DFT results

- Hf2NbN3 in P-3m1: DFT (PBE) atomic volume 11.4 Å³/atom
- CuGaAsCl in I2_12_12_1: DFT (PBE) (remark: doubtful: the gap is so narrow that the bands may be inverted) hole effective mass m_h* harmonically averaged over directions 0.992 mₑ
- CuNbO3 in R-3c: DFT (PBE) formation energy -1.92 eV per atom
- InGaNAs in I2_12_12_1: DFT (r2SCAN) incompressibility 96 GPa
- ScCu2InO4 in P-3m1, (0001) biaxial strain, ε = -1.5%: hybrid DFT (HSE06) calculated electronic band gap 2.13 eV
- Ga3AlP3As in Cm, (001) biaxial strain, ε = -1.5%: DFT (r2SCAN) hole effective mass m_h* harmonically averaged over directions 0.239 mₑ
- 2H-SiC, (0001) in-plane biaxial strain of +2%, no out-of-plane cell relaxation: DFT (PBEsol) ΔE vs. the undeformed cell 15.03 meV atom⁻¹, mean biaxial stress (tension positive) 11.22 GPa
- Hf2ZrNbO8 in Pmm2: DFT (PBEsol) a 3.556 Å, b-axis lattice constant 3.556 Å, lattice constant c 10.19 Å, mass density 8.622 g/cm^3, average nearest-neighbor distance ⟨d_NN⟩ 2.057 Å
- WReS4, freestanding sheet: DFT (r2SCAN) formation energy -0.60 eV per atom
- In4PAs3 in R3m: DFT (PBE) (remark: doubtful) elastic stiffness coefficient c44 22.78 GPa, ν (Hill average) 0.289, Vickers hardness predicted by an empirical model 3.763 GPa, longitudinal sound velocity v_l (polycrystalline) 4.038 km s⁻¹, v_t (polycrystal) 2.200 km s⁻¹, Debye temperature from elastic wave velocities 238.3 K
- TaReS2Te2 in P3m1, (0001) biaxial strain, ε = +0.75%: r2SCAN+rVV10 electronic DOS in a window of about ±0.2 eV centered on the Fermi energy 0.799 states/eV per atom
- Zn5S3Te2 in R3m: DFT (r2SCAN) atomic volume 23.0 Å³/atom